[r2SCAN+rVV10] Ca2ReO5(CN) (space group P1): ρ = 3.86 g/cm³, energy above the lowest-energy combination of other phases = 277 meV per atom, E_coh = 5.83 eV per atom
[DFT-PBEsol] Tl2Pd5Se6 (space group R-3m): ρ = 8.38 g/cm³, density of states at the Fermi level = 0.25 per eV per atom
[DFT-r2SCAN] LiCa4Sb2N (space group I-4m2): ρ = 3.72 g/cm³, energy above the lowest-energy combination of other phases = 56 meV per atom, E_coh = 3.65 eV per atom
[DFT-r2SCAN] Sr8H8I5Br3 (space group Pm): ρ = 4.33 g/cm³, energy above the lowest-energy combination of other phases = 9 meV per atom, E_coh = 3.26 eV per atom
[DFT-r2SCAN] CaPbLa2I4 (space group Imm2): ρ = 5.09 g/cm³, energy above the lowest-energy combination of other phases = 128 meV per atom, E_coh = 3.67 eV per atom, density of states at the Fermi level = 0.09 per eV per atom
[DFT-r2SCAN] Cs2CdZrSe4 (space group Fddd): ρ = 4.24 g/cm³, E_coh = 3.67 eV per atom
[PBE+D3] As3Se4I (space group R3m): ρ = 5.68 g/cm³
[r2SCAN+rVV10] KLiNb2O6 (space group P4mm): ρ = 4.28 g/cm³, E_coh = 6.10 eV per atom
[DFT-PBEsol] ZrPd (space group Cmcm): ρ = 8.87 g/cm³, density of states at the Fermi level = 0.70 per eV per atom
[DFT-r2SCAN] Na4Al3Ge3O12I (space group P-43n): ρ = 3.05 g/cm³, energy above the lowest-energy combination of other phases = -17 meV per atom, E_coh = 5.07 eV per atom
[r2SCAN+D4] Cu2PtBr6 (space group R-3): ρ = 5.87 g/cm³
[DFT-r2SCAN] BaCa3TiN4 (space group I41/a): ρ = 3.79 g/cm³, energy above the lowest-energy combination of other phases = -4 meV per atom, E_coh = 4.85 eV per atom
[DFT-r2SCAN] BeAl7 (space group Fm-3m): ρ = 2.72 g/cm³, E_coh = 3.53 eV per atom, density of states at the Fermi level = 0.282 per eV per atom
[r2SCAN+rVV10] CdZnTe2 (space group I-42d): ρ = 5.77 g/cm³, energy above the lowest-energy combination of other phases = 4 meV per atom, E_coh = 2.53 eV per atom
[DFT-PBE] BaHgGe2Se6 (space group C2): ρ = 5.09 g/cm³, energy above the lowest-energy combination of other phases = 48 meV per atom, E_coh = 3.14 eV per atom
[DFT-r2SCAN] KTlC4 (space group P-3m1): ρ = 4.23 g/cm³, energy above the lowest-energy combination of other phases = -11 meV per atom, density of states at the Fermi level = 0.21 per eV per atom